When Ca5Au2 in C2/c is calculated with DFT-r2SCAN, the plasma frequency is 2.94 eV, the rms Fermi velocity is 3.71 ×10⁵ m/s, the resistivity times mean free path is 22.5 ×10⁻¹⁶ Ω m², the lowest plasma frequency is 2.81 eV, the highest plasma frequency is 3.12 eV and the resistivity times mean free path along best axis is 20.1 ×10⁻¹⁶ Ω m².
When YbHg in Pm-3m is calculated with DFT-r2SCAN, the colour CIELAB (L*) is 80, the colour CIELAB (a*) is 6, the colour CIELAB (b*) is -1 and the colour CIELAB (C*) is 6.